First-principles data

compound & symmetry & system & method & remark & result & measured \\
\hline
In2SeS & P63mc & - & PBE+D3(BJ) & - & E$_{form}$ -0.52 eV atom⁻¹ & - \\
Zr$_{2}$HfSr$_{3}$O$_{9}$ & #123 & - & SevenNet-0 (machine-learned potential) & without LO-TO splitting & highest optical phonon frequency at Γ 783 cm^-1 & - \\
Cu$_{2}$AgCo$_{2}$ & #166 & +2.25% shear strain between [0001] and [1-100] & vdW-DF & - & magnetization M 0.63 Bohr magnetons per atom & - \\
1T-HfSe$_{2}$ & - & - & optB88-vdW & - & single-crystal elastic constant C33 39.37 GPa; single-crystal elastic constant C44 10.27 GPa; ν$_{VRH}$ 0.233 & - \\
AlInP$_{2}$ & #115 & +2% biaxial strain in the (001) plane & GW (G₀W₀@PBE) & doubtful: the k-mesh, or the interpolation on it, may be too coarse & calculated lowest direct band-gap energy E$_{dir}$ 1.944 eV & Al0.5In0.5P (alloy, F-43m): smallest direct gap 2.61 eV (film, 6e+17 carriers per cm³, p-type cladding layer in laser structure, photoreflectance) \\
Sr2RuSnO6 & P4/mmm & - & DFT-PBEsol & - & D(E) averaged from about 0.2 eV below to about 0.2 eV above E$_{F}$ 0.412 states/eV per atom; largest on-site spin moment 0.000 μB & - \\
CSi$_{7}$ & #38 & - & GFN1-xTB (tight binding) & - & mean atomic volume 19.1 Å3/atom & - \\
Ni$_{4}$RhCoMg$_{2}$C$_{2}$ & #139 & - & DFT-PBEsol & - & a 5.365 Å; length of lattice vector c 7.671 Å; crystallographic density D$_{x}$ 7.058 g/cc; ⟨d$_{NN}$⟩ 2.047 Å & - \\
AuIn4 & Ccce & +1% biaxial strain in the (010) plane & vdW-DF2 & - & D(E) averaged from about 0.2 eV below to about 0.2 eV above E$_{F}$ 0.502 states/eV per atom; avg. in-plane stress (+ = tension) 0.327 GPa & - \\
GeS$_{2}$ & #180 & - & DFT-PBEsol & - & calculated band gap E$_{g}$ 0.95 eV & GeS2 (phase not stated): band gap 3.4 eV \\
HgCd$_{3}$Se$_{2}$Te$_{2}$ & #25 & - & PBE+D3 & - & frequency of the lowest Γ-point optical mode (negative values denote imaginary frequencies) 16.67 cm^-1 & - \\
ZnSiO$_{3}$ & #12 & - & MACE-MPA-0 (machine-learned potential) & - & E$_{form}$ -2.20 eV atom⁻¹ & ZnSiO3 (phase not stated): formation enthalpy -1260 kJ/mol (298 K) \\